Computed values

formula  system  functional  remark  ¹¹⁵In quadrupolar coupling constant C_Q [MHz]
amorphous InGaZnO4 (a-InGaZnO4)  In atom (bonded to 6 O; 3.23 Å from the defect) at interstitial H (charge -1; as H on metal; nearest metals Zn at 1.7 Å, In at 2.1 Å, Zn at 2.9 Å, Ga at 3.0 Å and In at 3.2 Å)  LAK on r2SCAN geometries  such values missed their lab check, which had only other elements; a learned potential made the glass; usually not the lowest form at this charge; includes a lasting rearrangement of the glass; the sign means little, as η is near 1  -109